Simulation summary

TiSeS in Pnma by PBEsol → formation energy -1.24 eV/atom
Zn₁₇RuScLa₁₇Si₁₈ in Cm by r²SCAN → formation energy -0.69 eV/atom